Simulation summary

- InAl2P3 in Cc, No. 9, Mg dopant on an Al site, Wyck. 4a, frac. coords. 0.0 0.25 0.5: HSE transition level above valence band (0/-1) 0.07 eV, transition level below conduction band (0/-1) 2.25 eV
- (110) Y2Sc4Al3C3 surface in C2/c, No. 15, top layer Y, then C and Sc: r²SCAN work function 2.55 eV